Pd₆Ag₅Sb (space group Pmmm, #47), (112) slab / DFT-r2SCAN / surface energy: 1.21 J/m^2
Tl₂₄HgZn₇Cl₄₀ (space group I4̄m2, #119), (101) slab / DFT-r2SCAN / surface energy: 0.17 J/m^2
SrLaNi₈B₂ (space group P6/mmm, #191), (101̄1) slab, spin-unpolarized / DFT-PBEsol / surface energy: 1.82 J/m^2
GdFe₄B (space group P6/mmm, #191), (112̄1) slab / DFT-r2SCAN / surface energy: 2.27 J/m^2
Ba₈Sr₇Bi₈In₈TiO₄₈ (space group P1, #1), (101̄) slab / DFT-r2SCAN (remark: may be polar) / surface energy: 0.94 J/m^2
CuAl₈ (space group I4/mmm, #139), (100) slab / DFT-r2SCAN / surface energy: 1.10 J/m^2
CdBi₂ (space group Pnnm, #58), (101) slab / r²SCAN+rVV10 / surface energy: 0.38 J/m^2
ThNi₂Al₃ (space group P6/mmm, #191), (101̄0) slab, spin-unpolarized / DFT-r2SCAN / surface energy: 1.57 J/m^2
α-PdBi2 (space group C2/m), (40-1) surface / DFT-r2SCAN / surface energy: 0.36 J/m^2
CaAg₈Mg₁₅Ga₈Te₃₂ (space group I4̄, #82), (100) slab / DFT-r2SCAN / surface energy: 0.89 J/m^2
Mn₂Ga₅ (space group P4/mbm, #127), (210) slab / DFT-r2SCAN / surface energy: 0.98 J/m^2
Cu₅Au₃ (space group Cmmm, #65), (221) slab / RPBE / surface energy: 0.83 J/m^2
euclase (BeAlSiO₄(OH)), (010) slab / DFT-r2SCAN / surface energy: 0.72 J/m^2
Rb2HgF4 (space group I4/mmm), (101) surface / DFT-r2SCAN / surface energy: 0.26 J/m^2
Sc₅Pd₂Ga₅ (space group Immm, #71), (130) slab / DFT-PBEsol (remark: perhaps lowered by a distortion) / surface energy: 1.39 J/m^2
AgAu (space group R3̄m, #166), (022̄1) slab / DFT-r2SCAN / surface energy: 0.99 J/m^2
Li₂Ga₃SbO₈ (space group R3̄m, #166), (101̄4) slab / DFT-r2SCAN / surface energy: 1.33 J/m^2
HfTaV₄ (space group F4̄3m, #216), (210) slab / DFT-r2SCAN / surface energy: 2.45 J/m^2
AcSnO (space group P4/nmm, #129), (100) slab / DFT-r2SCAN (remark: perhaps lowered by a distortion) / surface energy: 0.63 J/m^2
PdSn (space group Pnma, #62), (001) slab / DFT-r2SCAN / surface energy: 1.04 J/m^2
HgBiSb (space group P3m1, #156), (0001) slab / r²SCAN+rVV10 / surface energy: 0.43 J/m^2
kesterite Ag₂ZnSiS₄, (110) slab / DFT-r2SCAN / surface energy: 0.58 J/m^2
Y₃Pd₂Au₃ (space group P4/mmm, #123), (001) slab / DFT-r2SCAN / surface energy: 1.31 J/m^2
Er₂Cr₂C₃ (space group C2/m, #12), (001) slab / DFT-r2SCAN / surface energy: 1.66 J/m^2
SrAg2SiS4 (space group I-42m), (100) surface / DFT-r2SCAN / surface energy: 0.33 J/m^2
ScPdGa (space group Pnma, #62), (100) slab / DFT-r2SCAN / surface energy: 1.47 J/m^2
DyCu₅Ga₇ (space group Imm2, #44), (110) slab / DFT-r2SCAN / surface energy: 1.04 J/m^2
ZnNiGeO₄ (space group Pnma, #62), (100) slab / r²SCAN+U / surface energy: 0.81 J/m^2
Mn3Co4Si (space group R-3m), (0001) surface / DFT-r2SCAN / surface energy: 2.59 J/m^2
Ta5Ni8 (space group R-3m), (01-12) surface, no spin / DFT-r2SCAN / surface energy: 2.52 J/m^2
Mg₂Fe₂Ti₂VO₄(PO₄)₅ (space group P1, #1), (12̄1) slab / r²SCAN+U / surface energy: 0.65 J/m^2
HfOs (space group Pm-3m), (110) surface / DFT-r2SCAN / surface energy: 2.84 J/m^2